| Compound | System | Method | Remark | H_rel (298 K, separated reactants as zero) [kJ mol⁻¹] |
|---|---|---|---|---|
| product complex of the gas-phase reaction Ti(N(CH3)2)4 + Si(OH)(NH2)3 → Ti(OSi(NH2)3)(N(CH3)2)3 + HN(CH3)2 | singlet; second reactant: a molecular model of a silanol on nitride; surface modeled: silicon nitride | ωB97M-V//ωB97X-D3(BJ) | not checked against measurements | -126.1 |
| the reactant complex of the gas-phase insertion Pt(CH3)2(cod) + SiCl2 → Pt(SiCl2CH3)(CH3)(cod) | singlet; cod: 1,5-cyclooctadiene | r²SCAN-D4//ωB97X-D3(BJ) | not checked against measurements | -67.1 |
| product complex of the gas-phase reaction Ru(EtCp)(dmpd) + Si(NH2)4 → Ru(NHSi(NH2)3)(dmpd) + EtCpH | singlet; second reactant: a molecular model of an amino group; surface modeled: silicon nitride; EtCpH: 1-ethylcyclopentadiene, dmpd: 2,4-dimethylpentadienyl | ωB97M-V//ωB97X-D3(BJ) | not checked against measurements | 123.9 |
| WBr4···CH3Br product complex formed by gas-phase abstraction from WBr5 by CH3 | triplet state | ωB97M-V//ωB97X-D3(BJ) | not checked against measurements; strong spin-orbit coupling is left out | -169.7 |
| the reactant complex of the gas-phase reaction HfCpCl3 + Si(NH2)4 → Hf(NHSi(NH2)3)CpCl2 + HCl | singlet; second reactant: a molecular model of an amino group; surface modeled: silicon nitride | ωB97M-V//ωB97X-D3(BJ) | not checked against measurements | -130.7 |
| the reactant complex of the gas-phase insertion MoO2I2 + SiF2 → MoO2(SiF2I)I | singlet | ωB97M-V//ωB97X-D3(BJ) | not checked against measurements | -22.9 |
| reactant complex of the gas-phase protolysis Ir(MeCp)(cod) + HI → Ir(cod)I + MeCpH | singlet; MeCpH: 1-methylcyclopentadiene, cod: 1,5-cyclooctadiene | r²SCAN-D4//ωB97X-D3(BJ) | not checked against measurements | -31.0 |
| the reactant complex of the gas-phase ligand exchange Al(CH3CH(CH3)O)(CH3)2 + AlH3 → AlH(CH3)2 + AlH2(CH3CH(CH3)O) | singlet | r²SCAN-D4//ωB97X-D3(BJ) | not checked against measurements | -117.8 |
| the reactant complex of the gas-phase protolysis IrCp(CO)2 + HCOOH → Ir(HCOO)(CO)2 + CpH | singlet | PBE0-D3(BJ)//ωB97X-D3(BJ) | not checked against measurements | -34.6 |
| reactant-side complex in the vapor-phase Al(CH3)3 + SiH3OSiOSiH3 reaction producing Al(Si(CH3)(OSiH3)2)(CH3)2 | singlet; second reactant: a molecular model of a twofold Si, which is a silylene; surface modeled: silica | PW6B95-D3(BJ)//ωB97X-D3(BJ) | not checked against measurements | -64.9 |
| intermediate complex in the gas-phase oxidative addition reaction of Ni(CO)3 with HI yielding NiHI(CO)3 | S = 0, new bonds formed and old bonds not yet broken | PW6B95-D3(BJ)//ωB97X-D3(BJ) | not checked against measurements | -20.5 |
| exit-channel complex of the protolysis TaF5(g) + HI(g) → TaF4I(g) + HF(g) | spin singlet | PBE0-D3(BJ)//ωB97X-D3(BJ) | not checked against measurements | 12.7 |
| product complex of the gas-phase protolysis Mo(CH2CHCH2)Cp(CO)2 + HI → MoCpI(CO)2 + CH3CHCH2 | spin singlet | PW6B95-D3(BJ)//ωB97X-D3(BJ) | not checked against measurements | -93.3 |
| pre-reaction complex of the gas-phase reaction Si(CH3)3(OCH3) + C6H5OH → Si(CH3)3(OC6H5) + CH3OH | singlet; second reactant: a molecular model of a phenolic hydroxyl; surface modeled: an oxidised carbon mask, or a resist | ωB97M-V//ωB97X-D3(BJ) | not checked against measurements | -33.8 |
| intermediate of the gas-phase ligand exchange Rh(acac)(cod) + Al(CH3)3 → Rh(CH3)(cod) + Al(acac)(CH3)2 | singlet, with both the old and the new bonds; acac: acetylacetonate, cod: 1,5-cyclooctadiene | ωB97M-V//ωB97X-D3(BJ) | not checked against measurements | -83.2 |
| pre-reaction complex of the gas-phase ligand exchange MoOCl4 + AlH(CH3)2 → MoH(O)Cl3 + Al(CH3)2Cl | spin singlet | ωB97M-V//ωB97X-D3(BJ) | not checked against measurements | -37.0 |
| reactant complex (RC) of the oxidative addition Pt(CH3)2(g) + CH3CH2I(g) → Pt(C2H5)(CH3)2I(g) | spin singlet | ωB97M-V//ωB97X-D3(BJ) | not checked against measurements | -68.6 |
| pre-reaction complex of the gas-phase ligand exchange RuCl2(CO)3 + AlH3 → RuHCl(CO)3 + AlH2Cl | spin singlet | r²SCAN-D4//ωB97X-D3(BJ) | not checked against measurements | -63.1 |
| reactant complex of the gas-phase abstraction Pt(MeCp)(CH3)3 + CH3 → Pt(MeCp)(CH2)(CH3)2 + CH4 | doublet state | ωB97M-V//ωB97X-D3(BJ) | not checked against measurements | -3.8 |
| the reactant complex of the gas-phase reaction MoO2Br2 + Si(OOH)(OSiH3)3 → MoO2(OOSi(OSiH3)3)Br + HBr | singlet; second reactant: a molecular model of a hydroperoxide; surface modeled: silica | PBE0-D3(BJ)//ωB97X-D3(BJ) | not checked against measurements | -46.5 |
| the product complex of the gas-phase reaction Mo(N(CH3)2)4 + SiH3OH → Mo(N(CH3)2)3(OSiH3) + HN(CH3)2 | singlet; second reactant: a molecular model of a lone silanol, in its smallest model; surface modeled: silica | r²SCAN-D4//ωB97X-D3(BJ) | not checked against measurements | -57.2 |
| reaction intermediate of HfF4 + Al(C2H5)3 → Hf(C2H5)F3 + Al(C2H5)2F (ligand exchange, gas phase) | S = 0, new bonds formed and old bonds not yet broken | PW6B95-D3(BJ)//ωB97X-D3(BJ) | not checked against measurements | -112.0 |
| product complex of the gas-phase protolysis Cu(dmap)2 + HCl → Cu(dmap)Cl + Hdmap | doublet; Hdmap: 1-dimethylamino-2-propanol, dmap: 1-dimethylamino-2-propoxide | PBE0-D3(BJ)//ωB97X-D3(BJ) | not checked against measurements | -119.3 |
| product complex of the gas-phase reaction Hf(CH3)2Cp2 + SiF(OSiH3)3 → Hf(CH3)Cp2F + Si(CH3)(OSiH3)3 | singlet; second reactant: a molecular model of a fluoride; surface modeled: silica | PBE0-D3(BJ)//ωB97X-D3(BJ) | not checked against measurements | -108.3 |
| the reactant complex of the gas-phase insertion Pt(CH3)2(cod) + SiF2 → Pt(SiF2CH3)(CH3)(cod) | singlet; cod: 1,5-cyclooctadiene | ωB97M-V//ωB97X-D3(BJ) | not checked against measurements | -45.9 |
| intermediate of the gas-phase ligand exchange Cu(iPr-amd) + Al(CH3)3 → Cu(CH3) + Al(iPr-amd)(CH3)2 | singlet, with both the old and the new bonds; iPr-amd: N,N'-diisopropylacetamidinate | ωB97M-V//ωB97X-D3(BJ) | not checked against measurements | -226.0 |
| product complex of the vapor-phase ligand redistribution IrF6 + AlH3 → IrHF5 + AlH2F | S = 3/2 | ωB97M-V//ωB97X-D3(BJ) | not checked against measurements; a structure keeps a stray imaginary mode; strong spin-orbit coupling is left out | -503.4 |
| WBr4···SiH3Br product complex formed by gas-phase abstraction from WBr5 by SiH3 | triplet state | r²SCAN-D4//ωB97X-D3(BJ) | not checked against measurements; strong spin-orbit coupling is left out | -194.6 |
| reactant complex of the gas-phase ligand exchange MoH2Cp2 + AlI3 → MoHCp2I + AlHI2 | spin singlet | r²SCAN-D4//ωB97X-D3(BJ) | not checked against measurements | -121.7 |
| product complex of the vapor-phase ligand redistribution MoCl4 + AlH3 → MoHCl3 + AlH2Cl | triplet state | r²SCAN-D4//ωB97X-D3(BJ) | not checked against measurements | -163.2 |
| intermediate of the gas-phase silylation Ir(acac)(cod) + SiH4 → Ir(SiH3)(cod) + Hacac | singlet, whose only reacting bonds are the old Ir-O and the new Ir-Si; Hacac: acetylacetone (enol), acac: acetylacetonate, cod: 1,5-cyclooctadiene | ωB97M-V//ωB97X-D3(BJ) | not checked against measurements | -37.3 |
| prereaction complex for the addition MoO2F2(g) + CH3OH(g) → MoO(CH3O)(OH)F2(g) | spin singlet | r²SCAN-D4//ωB97X-D3(BJ) | not checked against measurements | -62.1 |